Crystal; Symmetry; Case; Theory; Remark; Result; lab value
Cd5SSe2Te2; R3m; -; DFT-LDA; -; E_f -0.38 eV/atom; -
In3AlN3P; Cm; -; hybrid DFT (HSE06); -; volume per atom 16.1 Å³ per atom; -
SrTiF6; R-3m; -2.25% biaxial strain in the (0001) plane; hybrid DFT (HSE06); -; computed energy gap 6.51 eV; -
Cs5F4Cl; C2/m; +1.12% shear, axes [100] and [010]; DFT (PBEsol); without LO-TO splitting; ω_max(Γ) 196 cm-1; -
Ba2La4S7O; R3m; -; DFT (r2SCAN); -; electron effective mass 0.71 m_e; -
Mg6La4LiAg; Fmm2; -; DFT (PBEsol); -; "DOS near EF (about ±0.4 eV) 0.820 states/eV per atom; isotropic shear modulus μ (Hill approximation) 20.78 GPa; Young's modulus E in the Hill approximation 52.44 GPa; Hill-averaged Poisson ratio 0.262; aggregate compressional wave velocity VP 3.863 km/s; polycrystalline shear wave velocity 2.195 km/s"; -
Ba4Zr3PbO12; Im-3m; [111] axis strained uniaxially by +0.8%; DFT (r2SCAN); -; wavenumber of the lowest-lying optical phonon at the Brillouin zone centre (negative if imaginary) 52.70 cm-1; -
Ru3As2; P-3m1; -; DFT (PBEsol); without LO-TO splitting; ω_max(Γ) 297 cm-1; -
Hf4SiC2As; P-6m2; -; DFT (PBEsol); -; "DOS near EF (about ±0.2 eV) 0.335 states/eV per atom; isotropic shear modulus μ (Hill approximation) 114.0 GPa; Young's modulus E in the Hill approximation 281.1 GPa; elastic stiffness coefficient c11 293.5 GPa; elastic stiffness coefficient c12 86.38 GPa; elastic stiffness coefficient c13 128.3 GPa"; -
cubic Hf3N4; I-43d; +3% [110] uniaxial strain, lateral dimensions fixed; GLLB-SC; -; computed minimum direct energy gap 2.260 eV; "unstrained Hf3N4 (cubic Th3P4 type, I-43d): band gap 1.8 eV (nearly direct; spectroscopy combined with theory, soft X-ray spectroscopy)"
InAlN2; R3m; -; PET-MAD-S 1.6 (machine-learned potential); -; wavenumber of the lowest-lying optical phonon at the Brillouin zone centre (negative if imaginary) 67.05 cm-1; -
Nb2WMo4; R3m; -; DFT (PBEsol); -; "wavenumber of the lowest-lying optical phonon at the Brillouin zone centre (negative if imaginary) 153.9 cm-1; phonon contribution to the basal-plane electrical resistivity at 300 K 5.461 μΩ-cm; 300 K lattice-scattering resistivity along c 5.683 μΩ-cm; electron-phonon coupling constant λ 0.265; average distance an electron travels between collisions at 300 K 16.18 nm"; -
AlBN2; Pmc21; -0.5% biaxial strain in the (001) plane; DFT (PBEsol); -; volume per atom 8.0 Å³ per atom; -
VCo3Al2; P4/mmm; [001] axis strained uniaxially by -1.2%; PBEsol+DMFT; -; "largest lasting magnetic moment of any d shell in the paramagnetic regime 0.454 μB; maximum equal-time d-shell moment 1.886 μB; quasiparticle mass enhancement 1.646"; -
MgZrCuAg; F-43m; -; DFT (r2SCAN); -; "DOS near EF (about ±0.2 eV) 0.452 states/eV per atom; average Fermi velocity 5.025 10⁵ m/s; isotropic shear modulus μ (Hill approximation) 41.48 GPa; Young's modulus E in the Hill approximation 109.8 GPa; elastic stiffness coefficient c11 138.2 GPa; elastic stiffness coefficient c12 86.72 GPa"; -
Sn2AlTaO6; R-3; -; hybrid DFT (HSE06); -; incompressibility 143 GPa; -
Ti3In5; Pmmm; -; hybrid DFT (HSE06); -; volume per atom 19.8 Å³ per atom; -
Ac4N2Se3; C2/m; -; hybrid DFT (HSE06); doubtful: it relaxed to a cell whose proportions differ from the given one's by over 8%; computed energy gap 2.23 eV; -
YOs2GeAs; I4mm; -; DFT (PBEsol); -; volume per atom 17.4 Å³ per atom; -
NaMoCl6; R-3; -; sX-LDA; -; magnetic moment 0.12 μ_B/atom; -
Mn2Ge; P63/mmc; -; DFT-LDA; -; "DOS near EF (about ±0.2 eV) 1.028 states/eV per atom; spin polarization P close to the Fermi level -27.34 %; maximum spin magnetic moment on a single atom 2.608 μB"; -
rock-salt CaSe; Fm-3m; -; hybrid DFT (HSE06); -; computed energy gap 2.93 eV; band gap 3.85 eV (NaCl type, single crystal, 2 K, indirect, X conduction band to Γ valence band)
Ti3Ir2NiAl3; P-62m; +4.5% biaxial strain in the (0001) plane, other dimensions held; BEEF-vdW; -; computed energy gap 0.00 eV; -
Ca2LuS3; P-3m1; -; DFT-LDA; -; volume per atom 20.2 Å³ per atom; -